HSE06 run on ZnIn4P4S [R3m] finished: calculated band gap = 1.38 eV
r2SCAN run on MgAu4Al3 [#139] finished: K_0 = 125 GPa
r2SCAN run on TiRh3 [#194] finished: mean imaginary part of the interband dielectric function from 800 to 2500 nm = 39
r2SCAN run on CaAgAu2 [P4/mmm] finished: number of electrons in occupied 4d states per Ag atom = 9.9, occupied Ag 4d band center relative to the Fermi level = -4.58 eV, number of electrons in occupied 5d states per Au atom = 9.8, occupied Au 5d band center relative to the Fermi level = -4.29 eV